Calculations on WC (tungsten carbide) [#187] (WC prototype, isotropic in-plane tensile strain in (10-10), out-of-plane dimension relaxed) with r2SCAN (remark: not checked against measurements; in r2SCAN an instability sets in before the peak) yield an ideal biaxial strength (first maximum of the true stress) of 69.5 GPa, a biaxial engineering strain ε_peak corresponding to the peak stress of 16 % and an ideal-strength-to-biaxial-modulus ratio of 0.075.